Simulation summary

gas-phase dissociation ZnMe(CF3)⁺ → ZnMe⁺ + CF3 by ωB97M-V//ωB97X-D3(BJ) (remark: not checked against measurements) → E_diss at 0 K 0.77 eV